First-principles data

P4mm PbTiO3(100) grown on R-3m TlSbTe2(10-14) by r²SCAN+rVV10 with HSE06 band edges → valence-band offset (PbTiO3 minus TlSbTe2) -1.93 eV, conduction-band offset (PbTiO3 minus TlSbTe2) 0.818 eV
Pnnm OsSb2(101) grown on Fm-3m PbS(100) by r²SCAN+rVV10 with HSE06 band edges → valence-band offset (OsSb2 minus PbS) 0.244 eV, conduction-band offset (OsSb2 minus PbS) 0.685 eV
P-3m1 CaCd2P2(0001) on a P6_3mc CdSe(0001)A substrate, coincidence cell 2 by r²SCAN+rVV10 → interfacial work of separation 0.874 J m⁻², shortest distance across the interface 2.78 angstrom, interfacial dipole energy -0.520 eV
Cmcm AgCuS(010) on Fd-3m Ge(100) by r²SCAN+rVV10 → shortest distance across the interface 2.34 angstrom, interfacial dipole energy 0.364 eV
Fm-3m Al(100) on a R-3c NdAlO3(01-12) substrate, coincidence cell 3 by r²SCAN+rVV10 → shortest distance across the interface 1.75 angstrom, interfacial dipole energy 2.33 eV
P2_13 PtAl(100) on a Fm-3m NdTe(100) substrate by r²SCAN+rVV10 → interfacial work of separation 1.56 J m⁻², shortest distance across the interface 2.73 angstrom, contact potential difference 1.59 eV
Fdd2 Sr3As4(110) on a Fddd SrN6(001) substrate by r²SCAN+rVV10 → interfacial work of separation 0.703 J m⁻², shortest distance across the interface 2.67 angstrom, interfacial dipole energy -1.12 eV
P6422 TaSi2(0001) on Pmmn Cu3Sn(100) by r²SCAN+rVV10 → interfacial work of separation 2.98 J m⁻², shortest distance across the interface 2.41 angstrom, contact potential difference -0.508 eV
Ru(0001)–baddeleyite-structured HfO2(111) interface by r²SCAN+rVV10 (remark: this method failed a lab check: a work of adhesion's change between two substrates) → interfacial work of separation 1.48 J m⁻², adhesion energy Wad (capped at twice the metal's surface energy) 1.48 J m⁻², Young's contact angle 123 degrees
Ni3Si–SiGe(110) interface by r²SCAN with HSE06 band edges → n-type SBH 0.666 eV, p-type SBH 0.369 eV
R-3m KLuS2(0001) on Pm-3m KZnF3(100), fit 2 by r²SCAN+rVV10 → interfacial work of separation 0.766 J m⁻², shortest distance across the interface 2.31 angstrom, interfacial dipole energy -2.78 eV
ScSi–InAlAs2(110) interface by r²SCAN with HSE06 band edges (remark: this method failed a lab check: a barrier's change between two contacts on one III–V crystal; this method failed a lab check: a barrier's change between two nitrides or other such compounds on Si or Ge) → n-type SBH 0.266 eV, p-type SBH 1.09 eV